formula	space group	case	experimental value	theory	ΔHf [eV atom⁻¹]
InAgGeSe4	I-4, tetragonal	-	-	r²SCAN+rVV10	-0.42
intermetallic Y2Co3Al9	Cmcm, orthorhombic	-	-	r²SCAN	-0.54
YCd2AuSe4	P-3m1	-	-	r²SCAN	-1.05
Zr2P3S	P4mm, tetragonal	-	-	r²SCAN+rVV10	-1.28
YP2O6F	I212121	-	-	r²SCAN	-2.94
ScAuGe (scandium gold germanide)	P63mc, hexagonal	-	-	r²SCAN	-0.79
Cs2ScInF6 (cesium scandium indium fluoride)	Fm-3m, cubic	-	-	r²SCAN+rVV10	-3.34
intermetallic Pd2CuZn	P4/mmm, tetragonal	-	-	r²SCAN	-0.41
ZnAg2SiO4	P2/c, monoclinic	-	-	r²SCAN	-1.58
Zr6RuSb2 (zirconium ruthenium antimonide)	P-62m, hexagonal	-	-	r²SCAN	-0.66
alamosite (PbSiO3)	-	-	formation enthalpy -273.83 kcal/mol, or -2.3749 eV/atom (alamosite)	r²SCAN	-2.37
H3SI	P63mc	-	-	r²SCAN+D4	-0.13
ZnKPO4	P63, hexagonal	-	-	r²SCAN	-2.31
C15 LuFe2	Fd-3m	-	-	r²SCAN	-0.06
NaAgO2 (sodium silver oxide)	Cmcm, orthorhombic	-	-	r²SCAN	-0.74
PdSe (palladium selenide)	P42/m, tetragonal	-	-	r²SCAN	-0.39
Li2CrI6 (lithium chromium iodide)	C2/m, monoclinic	-	-	r²SCAN+rVV10	-0.77
K3F7	C2/m	-	-	r²SCAN+rVV10	-1.86
Ti2RuC (titanium ruthenium carbide)	I4mm, tetragonal	-	-	r²SCAN	-0.79
K3AgBr4 (potassium silver bromide)	Pm-3m, cubic	-	-	optB86b-vdW	-1.38
MgSc6S8 (magnesium scandium sulfide)	R3m, rhombohedral	-	-	r²SCAN	-2.11
hexagonal Al4SiC4	-	-	-	r²SCAN	-0.09
intermetallic PdAu2	I4/mmm, tetragonal	-	-	r²SCAN	-0.09
Mo2AsPTe2	P63mc, hexagonal	non-spin-polarized	-	r²SCAN+D4	-0.36